According to r2SCAN+rVV10, CoPt2Te4 (space group C2/m, monoclinic) (remark: the magnetic order is undecided) has a magnetic moment per atom of 0.00 μB per atom.